DFT results

Within HSE, monoclinic CsLi<sub>2</sub>TlCl<sub>6</sub> (Cm) is found to have a calculated bandgap energy of 3.28 eV.